DFT results

Si-Ge bond oxidation in an aqueous medium with H₂O₂ as the oxidizing agent (SiGe represented by a Si(OH)₃-GeH₃ cluster), 3 additional explicit water molecules, 1 M etchant, stepwise oxidation by LC-ωPBE-D3(BJ)/SMD//B3LYP-D4 (remark: this method missed its lab check; in ωB97M-V/SMD it lies below a neighboring minimum, so is no barrier from that side) → ΔG‡(TS1) vs. separated reactants (Si–O formation + H transfer, 25 °C) 70.5 kJ mol⁻¹
tetragonal perovskite PbTiO₃, Mo-on-Ti substitution (Mo_{Ti}) by r²SCAN → Mo–O nearest-neighbour bond length for charge +1 1.73 Å, off-center displacement of Mo (charge state +1) 0.08 Å, Mo–O nearest-neighbour bond length for charge 0 1.85 Å, off-center displacement of Mo (charge state 0) 0.19 Å
In-Ga-Zn oxide (amorphous, 2:1:1 metal atomic ratio), Zn atom (bonded to 4 O; 3.96 Å from the defect) at interstitial H (charge +1; as a hydroxyl; nearest metals Zn at 2.3 Å, Ga at 2.4 Å, Zn at 2.9 Å, Zn at 3.0 Å and In at 3.0 Å) by HSE06 on r²SCAN geometries (remark: such values missed their lab check; a learned potential made the glass; the structure isn't a minimum in HSE06) → ⁶⁷Zn quadrupole coupling constant (C_Q) 17.6 MHz
vacancy of Li at the 180° domain wall on (11-20) in R3c LiTaO3, Y wall, defect charge -1 e, site (0.25, 0.25, 0.25) of the paraelectric rhombohedral parent cell, A_wall = 81 Å² per defect by LDA on r²SCAN+rVV10 geometries (remark: not checked against measurements; uncorrected for its images' field, which can attract the wall) → energy barrier for the domain wall to step through the defect in the easier direction 0.081 eV, harder-direction activation barrier for a domain-wall step across the defect 0.108 eV, overall energy barrier for the domain wall to pass the defect, easier direction 0.181 eV, maximum cumulative energy rise as the domain wall passes the defect, harder direction 0.181 eV
single Mg interstitial in amorphous SiO₂ containing one OH group for every six Si atoms, q = +1, midgap Fermi level, mean over the most stable site in each supercell by r²SCAN (remark: not checked against measurements; the glass is a bond-switching model) → formation energy in the Mg-rich limit (bulk Mg reference) 0.10 eV, E_sol (ref. free Mg atom) -1.61 eV
vacuum-separated Hf₀.₅Zr₀.₅O₂ (110) slab containing 8 cation planes and constructed from the non-centrosymmetric orthorhombic structure (space group Pca2_1), clean slab, biaxial strain of -3%, polar axis along c, alternating Hf/Zr layers by HSE06 on r²SCAN+rVV10 geometries (remark: not checked against measurements; it may have no barrier to the lower form; only metastable; the k-mesh can miss a band edge) → two-surface average ionization energy (IE) 6.16 eV, electron affinity referenced to the mean vacuum level of the two surfaces 1.31 eV, theoretical E_gap (counting any surface states) 4.85 eV
2H-AlN, Zn–vacancy defect pair (Zn_{Al}–V_{N}), q = 0 by r²SCAN (remark: such values missed their lab check, which had only other elements) → initial-state Al 2p core-level binding-energy shift relative to the perfect crystal, averaged over 3 atoms 2.4 Å from the defect center 0.66 eV, Al 2p binding energy shift relative to defect-free bulk in the initial-state approximation (single atom 2.9 Å from the defect centre) -0.18 eV, initial-state Al 2p core-level binding-energy shift relative to the perfect crystal, averaged over 2 atoms 3.3 Å from the defect center -0.18 eV
aqueous oxidation of the Si-H bond of Si(OSiH3)3-H (a cluster model of silicon's native oxide) by H2O2, 3 additional explicit water molecules, 1 M etchant, stepwise oxidation by r²SCAN-D4/SMD//B3LYP-D4 (remark: this method missed its lab check) → ΔG of the reactant complex vs. separated reactants (25 °C) 31.9 kJ mol⁻¹, free energy of the adduct intermediate relative to the isolated reactants at 25 °C 69.0 kJ mol⁻¹, Gibbs free energy of TS2 (H–O formation, Si–H and O–O cleavage, H transfer) relative to the separated reactants at 25 °C 67.7 kJ mol⁻¹, ΔG(separated reactants → product complex) at 25 °C -427.9 kJ mol⁻¹